Computed values

Formula; Space group; System; Functional; Remark; Result
the reaction TaH(NH3)Cp2* → TaH(NH2)Cp2* + H* on N-terminated ε-TaN(10-11); -; -; RPBE//rev-vdW-DF2; an adsorbate's ring lies on the surface, and has nearly left its metal; activation barrier from the adsorbed reactant 0.55 eV
a-InGaZnO4 (cooling rate 3 K/ps); -; "Zn atom (bonded to 4 O; 2.66 Å from the defect) at an O vacancy (charge +2; the missing O was bonded to 1 In, 1 Ga and 1 Zn; nearest metals In at 2.1 Å, Ga at 2.4 Å, Zn at 2.7 Å, Ga at 3.6 Å and Ga at 3.7 Å)"; r2SCAN; "such values missed their lab check; a learned potential made the glass; includes a lasting rearrangement of the glass"; "quadrupole coupling C_Q of ⁶⁷Zn 36.8 MHz; field-gradient asymmetry η 0.41"
3C-SiC; F-43m, No. 216; Pt interstitial defect (Pt_i), q = +2, defect density 1×10²⁰ cm⁻³, without phonon-carrier scattering; HSE06 (partly with r²SCAN force constants) + T-matrix and Boltzmann transport; "the same calculation in r2SCAN missed its lab check on dopants that give free carriers; the defect's scattering is probably a little low; from a small supercell, whose images affect the defect strongly"; "mean phonon-defect scattering rate from the force-constant change alone (2 THz) 0.29 ns⁻¹; mean phonon-defect scattering rate from the force-constant change alone (3 THz) 1.7 ns⁻¹; mean phonon-defect scattering rate from the force-constant change alone (4 THz) 7.0 ns⁻¹; mean phonon-defect scattering rate from the force-constant change alone (6 THz) 72 ns⁻¹; mean phonon-defect scattering rate from the force-constant change alone (8 THz) 190 ns⁻¹; mean phonon-defect scattering rate from the force-constant change alone (12 THz) 140 ns⁻¹"
ordered Hf0.5Zr0.5O2; Pc, No. 7; substitutional Ga on the Hf site neighboring substitutional Sc on the Hf site (Ga_Hf–Sc_Hf), polar orthorhombic phase, Hf and Zr in alternate (001) planes, charge -1, spin 1/2, about C1 symmetry, nucleus: O with 1 Sc at 2.05 Å, 1 Zr at 2.11 Å and 1 Hf at 2.17 Å, 2.69 Å from the atom with the most spin; PBEsol on HSE06 geometries; this charge is never the stable one; "isotropic ¹⁷O hyperfine coupling a -9.38 MHz; axial ¹⁷O hyperfine coupling b (A∥ = a + 2b) -17.0 MHz; quadrupole coupling eQVzz/h of ¹⁷O 1.59 MHz; net spin on the atom (in its Voronoi cell) 0.110 electrons"
amorphous GaZnO_x (Ga/Zn = 5/1); -; "Ga atom (bonded to 5 O; 3.31 Å from the defect) at an O vacancy holding one H (charge +1; as H on metal; the missing O was bonded to 3 Ga; nearest metals Ga at 1.7 Å, Ga at 2.3 Å, Ga at 2.5 Å, Ga at 2.9 Å and Ga at 3.3 Å)"; LAK on r²SCAN geometries; "such values missed their lab check; a learned potential made the glass"; quadrupole coupling C_Q of ⁷¹Ga 14.6 MHz
protonolysis reaction ReF6 + HN(CH3)2 → Re(N(CH3)2)F5 + HF in the gas phase; -; -; transition-state theory with Eckart tunneling on PBE0-D3(BJ)//ωB97X-D3(BJ); "the same calculation in ωB97M-V missed its lab check on rates; strong spin-orbit coupling is left out"; "log10 of the rate constant in cm³ molecule⁻¹ s⁻¹ (100 °C, high-pressure limit) -19.5; log10 of the rate constant in cm³ molecule⁻¹ s⁻¹ (200 °C, high-pressure limit) -18.6; log10 of the rate constant in cm³ molecule⁻¹ s⁻¹ (300 °C, high-pressure limit) -17.9; log10 of the rate constant in cm³ molecule⁻¹ s⁻¹ (400 °C, high-pressure limit) -17.5"
second transition state for Si–Ge bond cleavage by aqueous F⁻ in the SiGe cluster model Si(OH)3-Ge(GeH3)3; -; "3 further explicit waters, etchant at 1 mol/L, associative path; at this point: Si-Ge breaks"; ωB97M-V/SMD//B3LYP-D4; -; "Si-Ge Wiberg bond order (bond to the leaving group) 0.42; intrinsic atomic orbital charge on the central Si 1.82 e; intrinsic atomic orbital charge on the leaving Ge -0.40 e"
m-HfO2; -; substitutional In on the Hf site neighboring substitutional Zr on the Hf site (In_Hf–Zr_Hf), charge +1, spin 1, about C1 symmetry, nucleus: O with 1 Zr at 2.15 Å, 1 In at 2.20 Å and 1 Hf at 2.28 Å, with the most spin; r²SCAN on HSE06 geometries; -; "quadrupole coupling eQVzz/h of ¹⁷O -11.1 MHz; net spin on the atom (in its Voronoi cell) 0.701 electrons"
otherwise adsorbate-free Si(001)-(2×1) slab containing rebonded SB steps; -; "reaction SiH2CH3* → SiH2* + CH3* (decomposition of an adsorbed fragment; the group's CH3 moves to a surface Si atom that is two bonds from its site, and its Si atom bonds to a surface Si atom that is bonded to its site) at two neighbouring rebonded atoms at a step's foot (Si-SiH2CH3 and Si-H), 4.73 nm² supercell"; HSE06-D3(BJ)//r²SCAN+rVV10; "not checked against measurements; a bare dimer is flat rather than buckled in some state; its electronic state is in doubt; the steps were kept buckled, though a level form with spins is lower in some methods"; "reaction energy -0.79 eV; reaction energy (to the product, at the best site found) -0.91 eV"
intermediate structure along the reaction coordinate for gas-phase BCl3 addition to MoOCl3 yielding Mo(BCl2O)Cl4; -; doublet, with both the old and the new bonds; ωB97M-V//ωB97X-D3(BJ); not checked against measurements; enthalpy at 298 K relative to the separated reactants -11.5 kJ/mol
MgO; -; substitutional Ga on the Mg site neighboring a H interstitial defect (Ga_Mg–H_i), charge: +1 e, electron spin: 1/2, point group: ~C4v; r²SCAN on HSE06 geometries; this charge is never the stable one; "net spin on all the Ga atoms 0.20 electrons; net spin on all the H atoms 0.26 electrons; net spin on all the Mg atoms 0.04 electrons; net spin on all the O atoms 0.50 electrons"
Ti2AlC; P63/mmc, No. 194; substitutional Au on the C site (Au_C); RPBE on r²SCAN geometries; not checked against measurements; solution energy (against bulk Au and diamond) 5.96 eV
alpha-quartz SiO2; -; substitutional Hg on the Si site (Hg_Si), charge +1, spin 3/2, about C1 symmetry, nucleus: O with 1 Si at 1.69 Å and 1 Hg at 1.98 Å, 2.99 Å from the atom with the most spin; HSE06; "a lower, rearranged state exists; the ground state is unsure"; "principal ¹⁷O hyperfine value (smallest in size) 21.0 MHz; principal ¹⁷O hyperfine value (middle in size) 23.1 MHz; principal ¹⁷O hyperfine value (largest in size) -91.1 MHz; core-polarization part of the isotropic ¹⁷O hyperfine coupling 32.5 MHz"
reaction [V(H2O)6]³⁺ + C4H4O6²⁻ ⇌ [V(C4H4O6)(H2O)4]⁺ + 2 H2O in aqueous solution; -; ligand, in any protonation state: L-tartrate; ωB97M-V/SMD//B3LYP-D4 with 12 explicit outer waters; "this method missed its lab check; the method's mean absolute error on like measurements is 2.5 log units"; "log10 of the binding constant at 25 °C 5.5; standard Gibbs energy of reaction at 25 °C -31.4 kJ/mol"
bare Ru(0001); -; "band of the skeletal bend at N bonded to two C and two Ru (mixed with the antisymmetric Ru-N stretch of N bonded to two C and two Ru; the 2nd highest in wavenumber of 3 such; one mode per cell) at the reacting site before the step NMe2* → MeN=CH2* + H* (earlier: NMe2 is adsorbed alone), 1.0 nm² cell"; rev-vdW-DF2; such values missed their lab check in r2SCAN+rVV10; harmonic wavenumber 402 cm-1
GaP; -; substitutional N on the P site neighboring substitutional Si on the Ga site (N_P–Si_Ga), lowest-energy configuration for each charge state; r2SCAN; "the pair may not be bound; not checked against measurements"; "lowest principal value of the elastic dipole (positive if it expands the crystal) (charge +1, Fermi level at the valence band top) -14.7 eV; middle principal value of the elastic dipole (positive if it expands the crystal) (charge +1, Fermi level at the valence band top) -12.9 eV; highest principal value of the elastic dipole (positive if it expands the crystal) (charge +1, Fermi level at the valence band top) -12.9 eV"
the gas-phase dissociative ionization e⁻ + IrCp(CO)(thf) → IrCp(thf)⁺ + CO + 2 e⁻; -; thf: tetrahydrofuran; r²SCAN-D4//ωB97X-D3(BJ); not checked against measurements; thermochemical threshold energy at 0 K 8.41 eV
2-atom Pd cluster on the bare RuO2(110) surface; -; best structure from the search, no reaction with the substrate; PBEsol; "the same calculation in r2SCAN+rVV10 missed its lab check; the slab's magnetism may be an artefact"; "binding energy per atom against isolated adatoms (positive if bound) 0.35 eV; energy to detach one atom as an isolated adatom 0.71 eV; energy per atom relative to the bulk metal 1.59 eV; binding energy per atom against free atoms (positive if bound) 2.86 eV"
Ru substituting for Al at the coincidence interface of Al-terminated θ-CuAl2(001) with Ta-terminated WC-type TaN(0001); -; substituting on the most open Al site, one solute atom per 1.08 nm², matched at 3:15 surface cells, rotated by 15°, TaN strained by 0.1% and -3.7%; r2SCAN; "not checked against measurements; an idealized interface, with no sites tried inside the TaN"; segregation energy from a substitutional site in bulk CuAl2 (negative if bound) -0.36 eV
the reaction Si2Cl6* → 2 SiCl3* on Si-terminated Mo3Si(110) precovered with 3.0 PF3 per nm²; -; 1.35 nm² cell; RPBE//rev-vdW-DF2; "the layer rearranges into a higher form than its reference, and a lower one may exist; only an estimate, as no saddle converged; the reactant is unbound in this method, so this means little"; activation barrier from the adsorbed reactant 2.28 eV
a-InGaZnO (In:Ga:Zn = 1:3:6); -; "O atom (neighbours Ga at 1.89 Å (which has 4 O), Zn at 2.00 Å (4 O), In at 2.15 Å (5 O), Zn at 2.16 Å (3 O); 2.4 Å from the defect) at an O vacancy (charge 0; the missing O was bonded to 1 Ga and 3 Zn; nearest metals Zn at 1.5 Å, Ga at 2.2 Å, Zn at 2.4 Å, Zn at 2.6 Å and Ga at 3.1 Å), broadening width 1 eV, energies corrected to reproduce the experimental peak in ZnO"; r²SCAN with half a core hole; "such values missed their lab check; a learned potential made the glass; it may ionize in a larger cell"; "onset of the O K-edge absorption (where the cross-section reaches 0.25 Mb) 531.30 eV; centroid of the O K-edge absorption (over 528 to 548 eV) 538.59 eV; peak energy of the O K-edge absorption (1st of 3 peaks) 534.1 eV; peak energy of the O K-edge absorption (2nd of 3 peaks) 535.3 eV; peak energy of the O K-edge absorption (3rd of 3 peaks) 542.2 eV"
sapphire (Al2O3); -; substitutional Hg on the Al site (Hg_Al), charge +2, spin 1/2, about C1 symmetry, nucleus: O with 3 Al at 1.93 to 2.11 Å and 1 Hg at 2.05 Å, 2.68 Å from the atom with the most spin; DD-PBE0 on HSE06 geometries; -; "isotropic ¹⁷O hyperfine coupling a -8.58 MHz; axial ¹⁷O hyperfine coupling b (A∥ = a + 2b) -12.5 MHz; quadrupole coupling eQVzz/h of ¹⁷O -9.91 MHz; net spin on the atom (in its Voronoi cell) 0.067 electrons"
antipolar o-ZrO2 (001) film (Pbca, freestanding, 6 cation layers thick); -; a × b × c = 10.1 × 5.3 × 5.1 Å for indexing, unterminated, 1 Ti_Zr in a 53 Å² surface cell, dopants in the sub-surface cation layer; PBEsol on r²SCAN+rVV10 geometries; "the same calculation in r2SCAN+rVV10 missed its lab check; includes a lasting rearrangement of the host"; segregation energy from the film's middle (negative if favorable) -0.247 eV per Ti
the reaction HF* → F* + H* on Ru/Si-terminated CsCl-type RuSi(110) precovered with 14.4 F per nm²; -; 0.97 nm² cell; rev-vdW-DF2; "the layer has a lower arrangement that the search missed; the surface itself rearranges; counts from the reactant's rearranged layer; the search may have missed a lower arrangement of the layer; may include a further rebuilding of the surface; the layer is metastable"; "F-H distance in the transition state (breaking bond) 1.40 Å; magnitude of the transition state's imaginary frequency (rigid slab) 794 cm-1; net Bader charge on the adsorbate in the transition state -0.42 e; zero-point correction to the forward barrier -0.17 eV"
HfSiO4; I41/amd, No. 141; substitutional B on the Si site neighboring substitutional N on the O site (B_Si–N_O), lowest-energy configuration for each charge state; r2SCAN; "the supercell may bias an open shell's anisotropy; not checked against measurements"; "slope of the formation energy with tensile biaxial strain in the (001) plane (charge -1, Fermi level at the valence band top) 43 meV/%; slope of the formation energy with tensile strain under uniaxial stress along [100] (charge -1, Fermi level at the valence band top, minimum over orientations) -2 meV/%; slope of the formation energy with tensile strain under uniaxial stress along [100] (charge -1, Fermi level at the valence band top, maximum over orientations) 43 meV/%"
exchange reaction SiCl(CH3)3(g) + GeH4(g) → SiH(CH3)3(g) + GeH3Cl(g); -; -; PW6B95-D3(BJ)//ωB97X-D3(BJ); not checked against measurements; reaction enthalpy at 298 K 47.0 kJ/mol
amorphous InGaO_x (In/Ga = 1/5); -; "In atom (bonded to 6 O; 2.79 Å from the defect) at interstitial H (charge +1; as a hydroxyl; nearest metals Ga at 2.5 Å, In at 2.6 Å, Ga at 2.6 Å, Ga at 2.7 Å and In at 2.8 Å)"; r2SCAN; "such values missed their lab check, which had only other elements; a learned potential made the glass"; "quadrupole coupling C_Q of ¹¹⁵In 138 MHz; field-gradient asymmetry η 0.89"
amorphous InGaO_x (In/Ga = 3/1); -; "11 O atoms (those within 4 Å of the defect) at interstitial H (charge -1; as H on metal; nearest metals In at 1.9 Å, In at 2.0 Å, Ga at 2.7 Å, In at 3.2 Å and In at 3.2 Å)"; r2SCAN; "not checked against measurements; a learned potential made the glass; usually not the lowest form at this charge; includes a lasting rearrangement of the glass; without the cell's charged background, about 0.2 eV higher per unit of positive charge"; mean initial-state O 1s binding-energy shift (relative to the same atoms without the defect) 0.00 eV
amorphous In-Zn oxide (In:Zn = 2:1); -; "O atom (of a hydroxyl; neighbours In at 2.25 Å (which has 5 O), In at 2.29 Å (6 O), In at 2.32 Å (6 O); H at 0.971 Å; 0.97 Å from the defect) at interstitial H (charge +1; as a hydroxyl; nearest metals Zn at 2.4 Å, In at 2.6 Å, Zn at 2.8 Å, In at 2.9 Å and In at 2.9 Å)"; r²SCAN ΔSCF; "a learned potential made the glass; without the cell's charged background, about 0.2 eV higher per unit of positive charge"; core-level O 1s binding-energy shift (relative to its element's mean in the defect-free film) 1.50 eV
amorphous InGaO_x (In/Ga = 1/1); -; "O atom (bonded to 3 In and 1 Ga; 3.58 Å from the defect) at interstitial H (charge +1; as a hydroxyl; nearest metals Ga at 2.4 Å, Ga at 2.5 Å, Ga at 2.5 Å, Ga at 2.6 Å and In at 3.2 Å)"; r2SCAN; "not checked against measurements; a learned potential made the glass; without the cell's charged background, about 0.2 eV higher per unit of positive charge; with the core hole its sign may differ"; "initial-state O 1s binding-energy shift (relative to its element's mean in the defect-free film) -0.04 eV; initial-state O 1s binding-energy shift (relative to the same atom without the defect) -0.04 eV"
ferroelectric SrBi2Ta2O9; -; F interstitial defect (F_i); HSE06; "the guest may have taken a host atom's site; this charge state isn't settled"; "distance from the F atom to its nearest neighbour, Ta (charge +5) 1.99 Å; distance from the F atom to its nearest neighbour, Ta (charge +4) 1.98 Å; distance from the F atom to its nearest neighbour, Ta (charge +1) 2.15 Å"
aqueous acid–base equilibrium [Zr(H3SiO4)2(OH)2(H2O)3] ⇌ [Zr(H3SiO4)2(OH)3(H2O)]⁻ + H⁺ + H2O; -; ligand, in any protonation state: silicate; r²SCAN-D4/SMD//B3LYP-D4 with 12 explicit outer waters; "the same calculation in ωB97M-V/SMD missed its lab check; the method's mean absolute error on like measurements is 2.6 log units"; pKa at 25 °C 4.6